(101) surface of α-cristobalite SiO2 bearing 2.4 trimethylsiloxy and 2.4 OH groups per square nanometer, C atom (in a molecule with no bond to the surface; bonded to H and 2 C; one of 4 alike) of intact adsorbed benzotriazole, coverage 0.61 per nm²
functional: PBEsol ΔSCF on r²SCAN+rVV10 geometries
remark: its lab check passed, but had no case like this; one of several forms of this termination
C 1s binding energy (referenced to the vacuum level of the adsorbate-free surface, calibrated to one measured line): 289.96 eV